{"formula": "gaseous Ga(CH2Ph)Cl2", "case": "name: (benzyl)dichlorogallium", "xc": "ωB97X-D3(BJ)", "zero-point vibrational energy (ZPVE) [eV]": 3.327}
{"formula": "B2 AuCd", "case": "r2SCAN-relaxed structure", "xc": "r2SCAN with spin–orbit coupling + Boltzmann transport with a constant mean free path", "remark": "the same calculation in r2SCAN missed its lab check; the lattice has imaginary phonons at 295 K in one or more functionals; the mean Hall coefficient's sign depends on the scattering that is assumed", "ordinary low-field Hall coefficient RH at 295 K (negative for electrons) [×10⁻¹⁰ m³/C]": 0.392}
{"formula": "amorphous oxide with a metal composition of In:Ga:Zn = 3:1:1", "case": "In atom (bonded to 6 O at 2.13 to 2.39 Å), quenched structure 1, no defects", "xc": "r2SCAN with semicore states", "remark": "such values missed their lab check, which had only other elements; a learned potential made the glass", "quadrupole coupling constant C_Q of ¹¹⁵In [MHz]": 165}
{"formula": "gas-phase dissociation ZrCpH3 → ZrH3 + Cp", "xc": "B2GP-PLYP-D3(BJ)//ωB97X-D3(BJ)", "remark": "not checked against measurements", "BDE(0 K) [eV]": 4.86}
{"formula": "zinc-blende boron nitride", "case": "substitutional Sb impurity at the B site (Sb(B))", "xc": "DD-RSH-CAM", "zero-phonon line for hole capture in charge state +1 [eV]": 4.45, "Franck–Condon relaxation energy on hole trapping by the +1 charge state [eV]": 1.01, "average vibrational quantum for hole capture by a center of charge +1 [meV]": 109, "S (Huang–Rhys, lower bound) for h⁺ capture at q = +1": 9.3, "classical NMP hole-capture barrier (initial charge state +1) [eV]": 2.92, "vertical emission energy for radiative hole capture by the +1 state [eV]": 3.44}
{"formula": "Hf₂Ni₃Si₄", "sg": "Cmce", "case": "structure optimized with r2SCAN, axes chosen so that b > c > a", "xc": "LAK + Boltzmann transport with a constant relaxation time", "remark": "the same calculation in r2SCAN missed its lab check on Hall coefficients for a constant mean free path; a component's sign depends on the scattering that is assumed; so anisotropic that a polycrystal's value can lie far from the mean", "weak-field ordinary Hall coefficient at 295 K with the magnetic field along the a axis [×10⁻¹⁰ m³/C]": 14.8, "ordinary RH at 295 K (H ∥ b, low-field limit, negative if electron-like) [×10⁻¹⁰ m³/C]": 3.20, "ordinary Hall resistivity per unit field ρH/B at 295 K for weak B along c (negative for electron-like conduction) [×10⁻¹⁰ m³/C]": 1.46, "orientation-averaged normal Hall coefficient at 295 K (low field, negative for n-type conduction) [×10⁻¹⁰ m³/C]": 6.47}
{"formula": "perovskite SrTiO₃ with 4 Sr replaced by Ba in a supercell of 8 formula units", "case": "one quasi-random cell, (001) film at +2% biaxial strain, space group Ama2", "xc": "r2SCAN+rVV10", "remark": "not checked against measurements; for one orientation of the dopants", "strain-induced energy change ΔE from the zero-stress state [meV per formula unit]": 26.4, "⟨σ∥⟩ (tension positive) [GPa]": 3.3}
{"formula": "reaction Ti(CH3CH(CH3)O)3(CH3C(CH3)O)* → Ti(CH3CH(CH3)O)3* + CH3C(CH3)O* on Al-terminated Al3Ti(110)", "xc": "RPBE//rev-vdW-DF2", "activation energy from the adsorbed reactant [eV]": 0.92}
{"formula": "Chevrel-phase TlMo₆Se₈", "case": "r2SCAN-relaxed structure", "xc": "PBEsol + Boltzmann transport with a constant mean free path", "remark": "not checked against measurements", "transverse orbital magnetoresistance Δρ/ρ at Bλ = 100 T nm (averaged over three axes) [%]": 1.9, "transverse orbital magnetoresistance Δρ/ρ at Bλ = 1000 T nm (averaged over three axes) [%]": 55, "orbital LMR at B × MFP = 100 T nm (mean of three axes) [%]": 1.0, "orbital LMR at B × MFP = 1000 T nm (mean of three axes) [%]": 25}
{"formula": "chlorine incorporated in place of oxygen in an amorphous oxide of In, Ga and Zn in the atomic ratio 1:3:2", "case": "oxygen site, original nearest neighbors: Ga 1.82 Å, Zn 1.99 Å, Zn 2.00 Å, Zn 2.02 Å", "xc": "r²SCAN", "remark": "a learned potential made the glass; not checked against measurements; one site in one model; includes a lasting rearrangement of the glass", "(+/-) CTL below the CBM [eV]": -0.40}
{"formula": "cubic boron arsenide", "sg": "F4̄3m", "case": "C-H pair (C(As)–Hᵢ), ground-state structure at each charge state q", "xc": "DD-r2SCAN", "remark": "not checked against measurements", "lowest eigenvalue of the elastic dipole tensor in charge state 0 (positive for lattice expansion) [eV]": -12.1, "intermediate eigenvalue of the elastic dipole tensor in charge state 0 (positive for lattice expansion) [eV]": -12.1, "P1 in the 0 charge state (elastic dipole principal values ordered P1 ≥ P2 ≥ P3, positive for dilatation of the crystal) [eV]": 1.1}
{"formula": "polar orthorhombic (Pca21) HfO2", "case": "(001) film at -1% biaxial strain, single domain, axis 1 the long one and 3 along the polarization as counted from fluorite", "xc": "LDA", "remark": "not checked against measurements", "out-of-plane d33,f of a substrate-clamped film [pm/V]": -2.84}
{"formula": "AlHCl2 adsorbed on Al/Co-terminated CoAl(110)", "xc": "RPBE//rev-vdW-DF2", "remark": "the same calculation in rev-vdW-DF2 missed its lab check", "ΔE_ads (negative for stable adsorption) [eV]": -1.99, "E_form (ref. Al(s), HCl(g), H₂(g)) [eV]": -3.61}
{"formula": "pair of neutral Zn and Cs atoms in vacuum", "case": "lowest-energy state found, with respect to the isolated atoms", "xc": "scalar-relativistic PBE0", "remark": "not checked against measurements", "pair potential V(r) at r = 1.3 Å [eV]": 52.69, "pair potential V(r) at r = 1.4 Å [eV]": 36.63, "pair potential V(r) at r = 1.5 Å [eV]": 25.81, "pair potential V(r) at r = 1.6 Å [eV]": 18.44, "pair potential V(r) at r = 1.8 Å [eV]": 9.860, "pair potential V(r) at r = 2 Å [eV]": 5.601}
{"formula": "an isolated pair of neutral Cr and Rh atoms", "case": "lowest electronic state found, head-on collision, by centre-of-mass energy", "xc": "scalar-relativistic LDA", "remark": "not checked against measurements", "distance of closest approach r0 at E = 1 eV [angstrom]": 1.532, "distance of closest approach r0 at E = 3 eV [angstrom]": 1.480, "distance of closest approach r0 at E = 10 eV [angstrom]": 1.368, "distance of closest approach r0 at E = 30 eV [angstrom]": 1.214, "distance of closest approach r0 at E = 100 eV [angstrom]": 1.003, "distance of closest approach r0 at E = 300 eV [angstrom]": 0.799}
{"formula": "aqueous reaction in which the HO₂⁻ anion oxidizes the silicon–germanium bond of the SiGe model cluster Si(GeH₃)₂F-GeH₃", "case": "multistep oxidation in 1 M etchant with 3 extra explicit solvent waters", "xc": "LC-ωPBE-D3(BJ)/SMD//B3LYP-D4", "remark": "this method missed its lab check; rough, as its top isn't a saddle; ωB97M-V's barriers for Ge and SiGe are far above those from measured etch rates", "Δ‡G at 25 °C (greatest increase from the reactants or any preceding local minimum, counting those off the path) [kJ mol⁻¹]": 46.5, "log10 k (Eyring, per bond, k in s⁻¹, 25 °C, 1 M etchant)": 4.6}
{"formula": "NaCl-type indium monotelluride", "case": "r2SCAN-relaxed structure", "xc": "r2SCAN + Boltzmann transport with a constant mean free path", "remark": "not checked against measurements; without dispersion, so weakly bound layers or chains may lie too far apart", "transverse orbital magnetoresistance Δρ/ρ at Bλ = 100 T nm (averaged over three axes) [%]": 0.092, "transverse orbital magnetoresistance Δρ/ρ at Bλ = 1000 T nm (averaged over three axes) [%]": 4.2, "orbital LMR at B × MFP = 100 T nm (mean of three axes) [%]": 0.026, "orbital LMR at B × MFP = 1000 T nm (mean of three axes) [%]": 1.7}
{"formula": "gaseous AsCl2(NCO)", "case": "name: dichloro(isocyanato)arsine", "xc": "binary-encounter-Bethe (BEB) theory on Hartree-Fock orbitals with an ωB97M-V threshold", "remark": "not checked against measurements", "12 eV total electron ionisation (EI) cross-section [Å²]": 0.122, "15 eV total electron ionisation (EI) cross-section [Å²]": 1.19, "20 eV total electron ionisation (EI) cross-section [Å²]": 3.91, "30 eV total electron ionisation (EI) cross-section [Å²]": 8.10, "50 eV total electron ionisation (EI) cross-section [Å²]": 11.8, "70 eV total electron ionisation (EI) cross-section [Å²]": 12.7}
{"formula": "amorphous GaZnO_x (Ga/Zn = 2/1)", "case": "O atom (bonded to 3 Ga at 1.88 to 1.94 Å), quenched structure 2, no defects", "xc": "LAK on r2SCAN geometries", "remark": "such values missed their lab check; a learned potential made the glass", "nuclear quadrupole coupling constant C_Q of ¹⁷O [MHz]": 5.56}
{"formula": "m-ZrO₂(1̄11) hydroxylated with 4.5 bridging OH nm⁻²", "case": "reaction O-H* + Zr(NMe2)4 → O-Zr(NMe2)3* + HNMe2 (Zr(NMe2)4 = tetrakis(dimethylamido)zirconium) at a full inhibitor layer of bis(dimethylamino)dimethylsilane (bound by SiMe2(NMe2)2 + H* → SiC4H12N* + C2H7N; 2.3 per nm²), 1.33 nm² surface unit cell", "xc": "optB88-vdW//r2SCAN+rVV10", "remark": "not checked against measurements; from a constrained structure, not a true saddle; the reference layer relaxed to a lower form", "TS energy relative to separated reactants [eV]": 4.48, "activation barrier from the adsorbed state [eV]": 5.30, "ETS(inhibited) − ETS(uninhibited), each at its best site [eV]": 6.82}
{"formula": "amorphous SiO₂ with a surface OH density of 4.1 nm⁻²", "case": "surface Si atom (bonded to 3 O, and to C of the adsorbate; 1.4 Å below the adsorbate-free surface's top heavy atom) beside reacted CF2 (inserted into a surface Si-O bond), at a coverage of 0.69/nm²", "xc": "r2SCAN ΔSCF on r2SCAN+rVV10 geometries", "remark": "its lab check passed, but had no case like this; one small patch, and a learned potential made the glass; the surface is metastable, as it has a lower form; other products may be lower", "Si 2p3/2 core-electron binding energy (CEBE) from the adsorbate-free substrate's vacuum level on a scale anchored to one measured line [eV]": 108.31, "Si 2p3/2 core-level shift with respect to the substrate line [eV]": -0.55, "Si 2p3/2 CLS in the initial-state approximation, relative to the substrate peak [eV]": -0.58, "core-hole screening contribution to the Si 2p3/2 BE shift relative to the substrate signal [eV]": 0.03}
{"formula": "Mo (110), bare", "case": "reaction Ru(C6H6)(chd) → Ru(C6H6)* + chd* (Ru(C6H6)(chd) = (benzene)(1,3-cyclohexadiene)ruthenium), 1.12 nm² surface unit cell", "xc": "RPBE//r2SCAN+rVV10", "remark": "r2SCAN+rVV10 missed its lab check on barriers; crowded by its periodic images; from a constrained structure, not a true saddle; the adsorbed molecule has a nearly broken bond", "activation barrier from the adsorbed state [eV]": 1.23}
{"formula": "the reaction RuO(tmm)* → Ru(tmm)* + O* on Ru(10-11)", "case": "tmm: trimethylenemethane", "xc": "r2SCAN+rVV10//rev-vdW-DF2", "remark": "the same calculation in rev-vdW-DF2 missed its lab check", "activation energy from the adsorbed reactant [eV]": 0.58}
{"formula": "the aqueous oxidation of the Ge-Ge bond of GeH2(OH)-GeH3 (a cluster model of germanium) by peracetic acid", "case": "3 further explicit waters, etchant at 1 mol/L, multistep oxidation", "xc": "r2SCAN-D4/SMD//B3LYP-D4", "remark": "this method missed its lab check; the change with temperature is unreliable; B3LYP-D4 and ωB97M-V disagree, so the saddle may be misplaced; ωB97M-V's barriers for Ge and SiGe are far above those from measured etch rates", "log10 k (Eyring, per bond, k in s⁻¹, 80 °C, 1 M etchant)": 1.8}